DFT results

- barium phosphide (Ba₅P₄) (Cmce, #64), K_Ba defect (14-fold site), 1 out of 20: DFT (r2SCAN) substitution energy 1.5 eV
- beta-Ge₃N₄, Mn_Ge defect, 1 out of 18: MACE-MPA-0 (machine-learned potential) substitution energy 1.0 eV
- potassium cadmium chloride (KCdCl₃) (Imma, #74), Ga_Cd defect, 1 out of 6: DFT (PBEsol) substitution energy 0.8 eV
- Ni₂AuSn₄ intermetallic (R3̄m, #166), In_Au defect, 1 out of 4: optB88-vdW (remark: doubtful: it includes the strain energy of another functional's geometry) substitution energy 0.5 eV
- stannite-type Cu₂HgSnTe₄, Ni_Hg defect, 1 out of 4: DFT (r2SCAN) (remark: doubtful) substitution energy 0.5 eV
- Bi₂In₂Sb₂Te₉, Cd_Bi defect in a sheet, 1 out of 4: hybrid DFT (HSE06) (remark: doubtful: it includes the strain energy of another functional's geometry) substitution energy 0.3 eV
- Ba2Cd2Sb3 (C2/m), Zn substituting for Cd (site 1 of 2), 1 in 8: PBEsol+D3(BJ) (remark: doubtful: it includes the strain energy of another functional's geometry) substitution energy 0.3 eV
- Sc₁₂ZnIn₃ intermetallic (P4/mmm, #123), Mg_In defect (site 2 of 2), 1 out of 6: r²SCAN+rVV10 substitution energy 1.5 eV